{"formula": "Si(100)-(2×1) with one OH and one H per dimer, all OH on the same side of the dimer row", "case": "reaction O-H* + SiH2(NEt2)2 → O-SiH2(NEt2)* + HNEt2 (first ligand exchange), 1.18 nm² surface cell", "xc": "RPBE//r²SCAN+rVV10", "remark": "r2SCAN+rVV10 missed its lab check on barriers; crowded by its periodic images", "transition-state energy relative to the adsorbed state [eV]": 0.68, "transition-state energy relative to the separated reactants [eV]": 0.94, "reverse reaction barrier relative to the adsorbed product state [eV]": 1.09}
{"formula": "SiOCH, modeled as methylated amorphous SiO2 with 2.8 Si-CH3 and 1.4 OH per nm²", "case": "reaction AcOH → OAc* + H* (by O-H scission, opening one of the surface's Si-O bonds; AcOH = acetic acid), 1.45 nm² supercell", "xc": "HSE06-D3(BJ)//r²SCAN+rVV10", "remark": "r2SCAN+rVV10 missed its lab check on barriers; a lower, reacted state exists; one patch of a glass that a learned potential made; the slab may have a lower form", "ΔE‡ (from the adsorbed state) [eV]": 1.63}